Within DFT-r2SCAN, La$_4$Os$_6$O$_{19}$(1 1 0) (No. 197) (top layer Os, then O) is found to have a WF of 4.58 eV.
Within DFT-r2SCAN, Sc$_4$PtZn$_2$Ga(0001) (No. 166) (top layer a half-occupied layer of Zn, then Sc) is found to have a WF of 3.71 eV.
MnNi$_2$Al$_3$(0 0 1) (No. 123) (top layer Mn, then Al) was studied in DFT-r2SCAN, where its WF equals 3.56 eV.
The (001) surface of CaIrZn3 (P4/nmm) (ending in Zn over Ir) was studied in DFT-r2SCAN, where its WF equals 3.94 eV.
The (111) surface of CuZr2S4 (Fd-3m) (ending in Cu over 4 S) was studied in DFT-r2SCAN, where its WF equals 5.35 eV.
Zr$_2$Al$_3$(1 1 1) (No. 43) (top layer ZrAl, then Zr) was studied in DFT-r2SCAN, where its WF equals 3.94 eV.
Within DFT-r2SCAN, Ti$_3$W(0 0 1) (No. 11) (top layer Ti, then Ti and TiW) is found to have a WF of 3.24 eV.
Within DFT-r2SCAN, HoMgSn(1 0 1) (No. 139) (top layer a half-occupied layer of Mg, then Ho) is found to have a WF of 3.35 eV.
Within DFT-r2SCAN, 1H-CaAlSi(0001) (top layer Ca, then AlSi) is found to have a WF of 3.14 eV.
Within DFT-r2SCAN, the (10-10) surface of CaAuSb (P63mc) (ending in half a plane of Ca over AuSb) is found to have a WF of 2.19 eV.
ScHfN$_2$(10$\bar{1}$1) (No. 166) (top layer Sc, then N) was studied in DFT-r2SCAN, where its WF equals 2.99 eV.
YRh$_3$C(1 1 1) (No. 221) (top layer C, then YRh$_3$) was studied in DFT-r2SCAN, where its WF equals 4.32 eV.
Within r²SCAN+rVV10, the (0 1 0) face of LaCrSb$_3$ (lanthanum chromium triantimonide) (No. 57) (top layer Sb, then a half-occupied layer of La$_2$Sb$_2$ and Sb) is found to have a WF of 4.23 eV.
AgGe$_2$As$_3$(1 1 0) (No. 9) (top layer Ag, then As) was studied in DFT-r2SCAN, where its WF equals 4.13 eV.
Within DFT-r2SCAN, Ba$_3$Fe$_2$PtO$_9$(1 0 0) (No. 12) (top layer a half-occupied layer of Fe, then Fe and Ba$_2$O$_6$) is found to have a WF of 4.18 eV.
The (0001) surface of CaCuP (P63/mmc) (ending in half a plane of Ca over CuP) was studied in DFT-r2SCAN, where its WF equals 2.04 eV.
Ti$_7$TaN$_8$(1 1 1) (No. 225) (top layer a half-occupied layer of Ti, then 4 N) was studied in DFT-r2SCAN, where its WF equals 3.76 eV.
Within DFT-r2SCAN, VAu$_5$(1 1 0) (No. 65) (top layer a half-occupied layer of Au, then Au and Au) is found to have a WF of 4.86 eV.
Within DFT-r2SCAN, the (013) surface of La3Y2Mg3 (Immm) (ending in half a plane of Mg over Mg and Y) is found to have a WF of 3.05 eV.
L12 LuAl$_3$(1 1 0) (top layer LuAl, then 2 Al) was studied in DFT-r2SCAN, where its WF equals 3.49 eV.
The (001) surface of ScZrCo2Al (Imm2) (ending in Zr over Co2Al) was studied in DFT-r2SCAN, where its WF equals 2.67 eV.
The (112) surface of LaCuGa3 (I4mm) (ending in Cu over LaGa2) was studied in DFT-r2SCAN, where its WF equals 3.66 eV.
Within DFT-r2SCAN, 6H-Ba$_3$CaIr$_2$O$_9$(1 3 0) (No. 15) (top layer 3 O, then Ba$_3$CaIr$_2$O$_3$) is found to have a WF of 4.19 eV.
Within DFT-r2SCAN, CaBe2Ge2-type SrPd$_2$Sb$_2$(1 0 1) (top layer a half-occupied layer of Sr, then a half-occupied layer of Sr and PdSb) is found to have a WF of 2.98 eV.